Simulation summary

PBEsol gives Sn4PbSe5 (I4/m) (at 4 GPa) a lattice constant a of 9.267 Å, a lattice constant c of 5.857 Å, a density of 7.110 g/cm³, a mean distance to the nearest neighbour of 2.906 Å, a shortest distance from Sn to its first shell of neighbours of 2.900 Å and a longest distance from Sn to its first shell of neighbours of 2.933 Å.